First-principles data

1. BaCuSe₃Y [Cmcm]: DD-r2SCANH with spin-orbit coupling calculated band gap 2.00 eV
2. BaNb₂O₆ [P3̄]: PBEsol, Reuss's bound at 300 K Reuss bulk modulus at 300 K by PBEsol 76.7 GPa
3. GeI₃Li [P1]: HSE06 calculated least direct gap 2.36 eV
4. Na2LiGa3Te6 [Fdd2]: r2SCAN+rVV10 volume 32.1 Å³ per atom